Computed values

Formula & Space group & Case & Functional & Remark & Result \\
\hline
tetragonal lanthanum orthovanadate & #141 & palladium on the vanadium site, on 1 of 6 sublattice sites & r²SCAN+rVV10 & - & net spin magnetisation per cell 1 μB; maximum local spin moment 0.343 μB \\
BaZnTe₂O₇ & Ama2 & Sb_Te defect (6-fold site), substituted fraction x = 1/8 & r²SCAN+D3(BJ) & doubtful: the moment doesn't fit the electron count, so bands are partly filled on this k-mesh & net spin magnetisation per cell 0.553 μB; maximum local spin moment 0.128 μB \\
orthorhombic dizinc titanate (Zn$_{2}$TiO$_{4}$) & #74 & neutral zinc vacancy (4-fold site), simulation box of 28 atoms & DFT-PBEsol & doubtful: the moment doesn't fit the electron count, so bands are partly filled on this k-mesh & net spin magnetisation per cell 1.162 μB; maximum local spin moment 0.127 μB \\
hexagonal lithium niobite (LiNbO$_{2}$) & #194 & manganese on the lithium site, on 1 of 8 sublattice sites & PBEsol+SOC & - & net spin magnetisation per cell 4.005 μB; maximum local spin moment 4.102 μB; maximum absolute local orbital moment 0.046 μB \\
thortveitite (scandium pyrosilicate) & - & copper on the silicon site, 25% Cu-doped & SOGGA & - & net spin magnetisation per cell 2.982 μB; maximum local spin moment 1.035 μB \\
ilmenite cadmium metastannate & #148 & chromium on the tin site, on 1 of 8 sublattice sites & DFT (r2SCAN) & - & net spin magnetisation per cell 2 μB; maximum local spin moment 1.907 μB \\
Cd6SSe2Te3 & Pmm2 & As substituting for Se, 1 in 4 & mBEEF & doubtful: the moment doesn't fit the electron count, so bands are partly filled on this k-mesh & net spin magnetisation per cell 0.663 μB; maximum local spin moment 0.164 μB \\
BaYF5 & P4/mmm & neutral Ba vacancy, 28-atom cell & BLYP & - & net spin magnetisation per cell 1.997 μB; maximum local spin moment 0.264 μB \\
tetragonal Pt$_{6}$CoMn & #123 & neutral cobalt vacancy, simulation box of 32 atoms & r²SCAN+rVV10 & not the ground state; doubtful & net spin magnetisation per cell 28.76 μB \\
low quartz (silicon(IV) oxide) & - & gold on the silicon site, 8.33% Au-doped & DFT (r2SCAN) & - & net spin magnetisation per cell 1 μB; maximum local spin moment 0.267 μB \\
tetragonal Ba$_{2}$F$_{2}$BrI & #99 & tellurium on the bromine site, on 1 of 4 sublattice sites & PBEsol+D3(BJ) & - & net spin magnetisation per cell 1 μB; maximum local spin moment 0.748 μB \\
wolframite-type magnesium wolframate & #13 & nickel on the magnesium site, on 1 of 8 sublattice sites & DFT (r2SCAN) & - & net spin magnetisation per cell 2 μB; maximum local spin moment 1.681 μB \\
trigonal RuAgKF$_{6}$ & #149 & neutral silver self-interstitial, simulation box of 27 atoms & DFT (r2SCAN) & - & net spin magnetisation per cell 5 μB; maximum local spin moment 1.134 μB \\
tetragonal magnesium indium selenide (MgIn$_{2}$Se$_{4}$) & #111 & antimony on the selenium site, on 1 of 16 sublattice sites & DFT (r2SCAN) & - & net spin magnetisation per cell 1 μB; maximum local spin moment 0.405 μB \\
tetragonal AlZn$_{2}$AgSe$_{4}$ & #121 & antimony on the selenium site, on 1 of 16 sublattice sites & DFT (r2SCAN) & doubtful & net spin magnetisation per cell 0.333 μB; maximum local spin moment 0.083 μB \\
triclinic ReK$_{3}$C$_{4}$N$_{4}$O$_{2}$ & #2 & boron on the carbon site (site 1 of 2), on 1 of 8 sublattice sites & WC & - & net spin magnetisation per cell 1 μB; maximum local spin moment 0.520 μB \\
BaSi2 & P4332 & Ti substituting for Ba, 1 in 8 & DFT-PBEsol & - & net spin magnetisation per cell 1.945 μB; maximum local spin moment 1.068 μB \\
trigonal U$_{2}$N$_{2}$S & #164 & neutral nitrogen self-interstitial, simulation box of 30 atoms & hybrid DFT (HSE06) & - & net spin magnetisation per cell 21 μB; maximum local spin moment 1.520 μB \\
rhombohedral AgSr$_{2}$O$_{2}$Br & #166 & mercury on the silver site, on 1 of 4 sublattice sites & DFT-PBEsol & - & net spin magnetisation per cell 1 μB; maximum local spin moment 0.242 μB \\
orthorhombic SnMgPAs & #24 & germanium on the arsenic site, on 1 of 8 sublattice sites & DFT (r2SCAN) & - & net spin magnetisation per cell 1 μB; maximum local spin moment 0.334 μB \\
stannite-type CZGeS & - & cadmium on the germanium site, on 1 of 4 sublattice sites & DFT-PBEsol & doubtful: the moment doesn't fit the electron count, so bands are partly filled on this k-mesh & net spin magnetisation per cell 0.527 μB; maximum local spin moment 0.033 μB \\
rhombohedral Zn$_{6}$Hg$_{2}$S$_{5}$Se$_{3}$ & #160 & arsenic on the selenium site (site 1 of 3), on 1 of 9 sublattice sites & DFT (r2SCAN) & doubtful & net spin magnetisation per cell 0.250 μB; maximum local spin moment 0.062 μB \\
Cs2OsCl5Br & I4mm & I substituting for Br, 1 in 4 & hybrid DFT (HSE06) & - & net spin magnetisation per cell 8 μB; maximum local spin moment 1.630 μB \\
rhombohedral VNaCs$_{2}$F$_{6}$ & #166 & chromium on the vanadium site (site 1 of 2), on 1 of 4 sublattice sites & DFT-PBEsol & - & net spin magnetisation per cell 9 μB; maximum local spin moment 2.507 μB \\
orthorhombic tantalum dioxide fluoride (TaO$_{2}$F) & #74 & hafnium on the tantalum site, on 1 of 8 sublattice sites & GAM & doubtful & net spin magnetisation per cell 0.337 μB; maximum local spin moment 0.036 μB \\
VNCl4 & P-1 & O substituting for N, 1 in 6 & optB88-vdW & - & net spin magnetisation per cell 1 μB; maximum local spin moment 1.011 μB \\
BaPtAs2O8 & C2/m & Sn substituting for As, 1 in 6 & DFT (r2SCAN) & - & net spin magnetisation per cell 1 μB; maximum local spin moment 0.338 μB \\
karrooite (magnesium dititanate) & - & silicon on the oxygen site (next to 2 Mg and 2 Ti), on 1 of 30 sublattice sites & optB88-vdW & - & net spin magnetisation per cell 2 μB; maximum local spin moment 1.084 μB \\
NaNpCO5 & Pmn21 & neutral O vacancy (site 3 of 4), 32-atom cell & DFT-PBEsol & - & net spin magnetisation per cell 10 μB \\
triclinic HfSSe & #1 & arsenic on the selenium site (site 1 of 5), on 1 of 10 sublattice sites & r²SCAN+D3(BJ) & doubtful & net spin magnetisation per cell 0.228 μB; maximum local spin moment 0.067 μB \\
sillimanite (Al2SiO5) & Pnma & V substituting for Si, 1 in 4 & DFT-PBEsol & - & net spin magnetisation per cell 1 μB; maximum local spin moment 0.720 μB \\
Rb2MnBr4 & I4/mmm & Ba substituting for Rb, 1 in 8 & vdW-DF-C09 & doubtful & net spin magnetisation per cell 0.034 μB; maximum local spin moment 4.219 μB \\